DFT results

1. diffusion of the pair of substitutional Ni and a vacancy on Ti sites along the (131) twin boundary in C54 TiSi2, a, b, c in order of increasing length: r2SCAN (remark: not checked against measurements) segregation energy of the defect from the TiSi2 lattice interior (negative = trapped at the boundary) -1.53 eV